{"formula": "monoclinic Al2Se3 (aluminum selenide)", "sg": "#9", "xc": "r2SCAN", "E_f [eV per atom]": -1.01, "expt.": "formation enthalpy = -566.9 kJ/mol, or -1.175 eV/atom (monoclinic, 298.15 K)"}